DFT results

a-Ga-Zn-O (cation ratio Ga:Zn = 1:5), Zn atom (bonded to 4 O at 1.91 to 2.00 Å), pristine structure from quench run 3 | r2SCAN with semicore states (remark: such values missed their lab check; a learned potential made the glass) | ⁶⁷Zn quadrupole coupling constant (C_Q): 24.9 MHz